Calculations on a Ga vacancy with added H near the interface of amorphous SiO2 on amorphous InGaZnO4 (2.6 Å into the amorphous InGaZnO4 from interface 1) with DFT-r2SCAN (remark: one site in one model; the defect moves or rebonds away from this site; includes a wider rearrangement of the stack; not checked against measurements) yield a binding energy (positive if bound) relative to interstitial H 6.0 Å into the amorphous InGaZnO4 (Fermi level at the VBM of amorphous InGaZnO4) of 0.64 eV.